Computed values

Calculations on Cs1 In1 O2 (R-3m) with GGA-PBEsol (remark: doubtful: two programs disagree under PBEsol) yield a hole effective mass (harmonic mean over directions) of 0.856 m₀. Calculations on I6 K2 Po1 (I4/m) with MVS yield a hole effective mass (harmonic mean over directions) of 0.708 m₀. With r2SCAN+rVV10+SOC, we obtain for Pt1 S1 Se5 Sn2 (P3m1) a hole effective mass (harmonic mean over directions) of 1.182 m₀. With revTPSS, we obtain for K1 P2 Rb1 Zn2 (P-3m1) a hole effective mass (harmonic mean over directions) of 0.195 m₀. With mBEEF, we obtain for Hf2 Li1 N3 (P-3m1) (remark: doubtful) a hole effective mass (harmonic mean over directions) of 0.775 m₀. With r²SCAN, we obtain for B1 K1 S4 Si1 (I-4) (remark: doubtful) a hole effective mass (harmonic mean over directions) of 1.350 m₀. Calculations on Mg2 Se1 Te5 Zn4 (P3m1) with TASK yield a hole effective mass (harmonic mean over directions) of 0.392 m₀. Calculations on Mg2Cd2Se3S (Pmm2) with r²SCAN yield a hole effective mass (harmonic mean over directions) of 0.599 m₀, an ω_max(Γ) of the simulation cell of 259.9 cm⁻¹ and a MgCdS2–MgCdSe2 mixing energy (Pmmn endmembers as reference) of 5.582 meV atom⁻¹. Calculations on AlInGa2S4Se2 (P1) with GGA-PBEsol (remark: doubtful: it relaxed to a cell whose proportions differ from the given one's by over 8%) yield a hole effective mass (harmonic mean over directions) of 0.897 m₀, a Hill shear modulus of 17.78 GPa, an E_Hill of 44.80 GPa, an ω_max(Γ) of the simulation cell of 422.8 cm⁻¹, an InGaS2Se–AlGaS2Se mixing energy (Cm endmembers as reference) of -2.094 meV atom⁻¹ and a polycrystalline Poisson's ratio ν (Hill average) of 0.260. With GGA-PBEsol, we obtain for Br4 Cl4 Cs3 Fr1 (Amm2) (remark: doubtful) a hole effective mass (harmonic mean over directions) of 2.030 m₀. Calculations on Ge1 Mg1 O3 (C2/m) with r²SCAN (remark: doubtful) yield a hole effective mass (harmonic mean over directions) of 2.947 m₀. With HLE16, we obtain for Pd1 Pt1 Rb4 Se4 (C2/m) (remark: doubtful) a hole effective mass (harmonic mean over directions) of 1.842 m₀. Calculations on Ag1 Cu1 Ge1 S4 Zn1 (I-4) with GAM yield a hole effective mass (harmonic mean over directions) of 0.511 m₀, a Hill shear modulus of 25.33 GPa, an E_Hill of 65.68 GPa, a single-crystal elastic constant C11 of 76.72 GPa and a single-crystal elastic constant C12 of 43.74 GPa. Calculations on Ga4SeS5 (Cm) with rVV10 yield a hole effective mass (harmonic mean over directions) of 0.829 m₀, a Hill shear modulus of 14.12 GPa, an E_Hill of 37.97 GPa, an ω_max(Γ) of the simulation cell of 359.1 cm⁻¹, a Ga2S3–Ga2Se3 mixing energy (Cmc21 endmembers as reference) of 7.851 meV atom⁻¹ and a polycrystalline Poisson's ratio ν (Hill average) of 0.345. With GGA-PBEsol, we obtain for Be5Se2Te3 (I-4m2) a hole effective mass (harmonic mean over directions) of 0.319 m₀, a Hill shear modulus of 44.88 GPa, an E_Hill of 110.0 GPa, a single-crystal elastic constant C11 of 134.5 GPa and a single-crystal elastic constant C12 of 22.19 GPa. Calculations on Nb1 Pb1 Rh1 (F-43m) with WC yield a hole effective mass (harmonic mean over directions) of 0.433 m₀. With LDA, we obtain for Ba1 Cl3 S3 Sr2 Tl3 (Cm) a hole effective mass (harmonic mean over directions) of 0.682 m₀. With HSE, we obtain for Cs2 H6 Ir1 K1 (Fm-3m) (remark: doubtful) a hole effective mass (harmonic mean over directions) of 8.624 m₀. Calculations on Ge1 Li2 Se3 (Cc) with GGA-PBEsol yield a hole effective mass (harmonic mean over directions) of 0.532 m₀, a Hill shear modulus of 11.04 GPa, an E_Hill of 29.41 GPa, a polycrystalline Poisson's ratio ν (Hill average) of 0.331 and a longitudinal sound velocity vl (polycrystalline) of 3.372 km s⁻¹. With GGA-PBEsol, we obtain for C3 Si2 Ti1 (P3m1) a hole effective mass (harmonic mean over directions) of 0.747 m₀, a Hill shear modulus of 80.62 GPa, an E_Hill of 213.2 GPa, a single-crystal elastic constant C11 of 390.9 GPa and a single-crystal elastic constant C12 of 113.1 GPa. With r2SCAN-L, we obtain for Mg5 S1 Se2 Te3 Zn1 (Pm) a hole effective mass (harmonic mean over directions) of 0.757 m₀. With mBJ, we obtain for Cd1 K1 Sb1 (P63/mmc) a hole effective mass (harmonic mean over directions) of 0.132 m₀. Calculations on KTlPbI4 (Cm) with N12 (remark: doubtful) yield a hole effective mass (harmonic mean over directions) of 0.710 m₀. With GGA-PBEsol, we obtain for Al2 B1 Ga1 N4 (I-42m) a hole effective mass (harmonic mean over directions) of 0.647 m₀, a Hill shear modulus of 147.2 GPa, an E_Hill of 364.3 GPa, a single-crystal elastic constant C11 of 355.6 GPa and a single-crystal elastic constant C12 of 167.0 GPa.